Calculated properties

tetragonal Al1 Nb2 Ru5 Si2 (#127)
functional: DFT-r2SCAN
nearest neighbours (Ru–Si): 2.30 Å
nearest neighbours (Ru–Al): 2.58 Å
nearest neighbours (Nb–Si): 2.68 Å

monoclinic Au3 Cu5 Pd3 (#8)
functional: DFT-r2SCAN
shear modulus: 42.5 GPa
Young's modulus: 117 GPa
Poisson ratio: 0.38
density: 13.1 g/cm³
hydrostatic bulk modulus: 166 GPa
universal anisotropy index: 1.4

hexagonal Cr1 N3 Sr3 (#176)
functional: DFT-r2SCAN
absorption of a small sphere in water (400 to 700 nm): 13 μm²/μm³
absorption of a small sphere in water (700 to 1350 nm): 4.6 μm²/μm³

hexagonal As1 Ba1 Na1 (#189)
functional: r2SCAN+rVV10
hole mass (in the ab plane): 0.94 m_e
hole mass (along c): 0.18 m_e

tetragonal Al1 Ga1 Ir2 (#123)
functional: DFT-r2SCAN
formation energy: -0.73 eV per atom

triclinic (C6H10N2)Cl2 (#2)
functional: r2SCAN+rVV10
mean Bader charge (C): 0.08 e
mean Bader charge (H): 0.34 e
mean Bader charge (N): -1.19 e
mean Bader charge (Cl): -0.76 e

TlMn3Br8 (R-3m)
functional: r2SCAN+U+rVV10
field gradient Vzz (Tl): 4.64 ×10²¹ V/m²
field gradient's asymmetry (Tl): 0.00
field gradient Vzz (Mn): -1.13 ×10²¹ V/m²
field gradient's asymmetry (Mn): 0.75
quadrupole coupling size (Mn): 9.02 MHz
highest NQR line (Mn): 2.48 MHz

Al2TeO6 (P321)
functional: DFT-r2SCAN
mean Bader charge (Al): 2.60 e
mean Bader charge (Te): 3.50 e
mean Bader charge (O): -1.45 e

tetragonal Al6 Au2 Ba2 Si3 (#107)
functional: DFT-r2SCAN
states at the Fermi level per eV per atom of its element (Ba 5d): 0.40
states at the Fermi level per eV per atom of its element (Au 5d): 0.062
states at the Fermi level per eV per atom of its element (Al 3p): 0.23
states at the Fermi level per eV per atom of its element (Si 3p): 0.23

tetragonal Al1 Cr1 Mo1 (#107)
functional: DFT-r2SCAN
remark: metallic, and in good metals electrons carry most of the heat
bulk over shear modulus: 1.48
longitudinal sound speed: 6.67 km/s
transverse sound speed: 3.97 km/s
mean sound speed: 4.40 km/s
Debye temperature: 540 K
minimum lattice thermal conductivity: 1.4 W/(m K)

monoclinic Ce1 N4 Np1 Sr2 (#10), 237Np Mössbauer effect
functional: DFT-r2SCAN
isomer shift against NpAl2 (Np): -10 mm/s

cadmoselite (CdSe)
functional: r2SCAN+rVV10 shifted to the HSE06 gap
refractive index at long wavelengths: 2.47
electronic permittivity: 6.08
refractive index at 589 nm: 2.67
birefringence at long wavelengths: 0.010
birefringence at 589 nm: 0.032
onset of direct absorption at 1 per μm: 1.62 eV
experimental value: refractive index 2.45, electronic permittivity 6.1 (wurtzite, directional average), size of the birefringence 0.019 (wurtzite, single crystal)

orthorhombic Br5 C1 K2 O1 Os1 (#62)
functional: r2SCAN+rVV10
shear modulus: 6.4 GPa
Young's modulus: 17.1 GPa
Poisson ratio: 0.34
density: 4.31 g/cm³
hydrostatic bulk modulus: 16.8 GPa
universal anisotropy index: 0.38

monoclinic Ni1 O16 P4 V3 (#6)
functional: r2SCAN+U
shear modulus: 54.6 GPa
Young's modulus: 129 GPa
Poisson ratio: 0.18
density: 3.63 g/cm³
hydrostatic bulk modulus: 67.8 GPa
universal anisotropy index: 0.42

tetragonal N2 Ni1 Ra2 (#139)
functional: DFT-r2SCAN
field gradient Vzz (Ra): 27.5 ×10²¹ V/m²
field gradient's asymmetry (Ra): 0.07
field gradient Vzz (Ni): -2.89 ×10²¹ V/m²
field gradient's asymmetry (Ni): 0.01
quadrupole coupling size (Ni): 11.3 MHz
highest NQR line (Ni): 5.65 MHz

tetragonal Cu4 Zn8 Zr1 (#139)
functional: DFT-r2SCAN
resistivity times mean free path along worst axis: 16.3 ×10⁻¹⁶ Ω m²